| Compound | Theory | Conduction band offset of the second layer with respect to the first layer [eV] | Valence band offset of the first layer with respect to the second layer [eV] | Calculated Eg(first layer) [eV] | Calculated Eg(second layer) [eV] |
|---|---|---|---|---|---|
| Zn0.25Mg0.75S0.625Te0.375/MgSe heterojunction, coherently strained to (001)-oriented MgSe | HSE06 + spin-orbit coupling | -0.020 | 0.924 | 2.620 | 3.524 |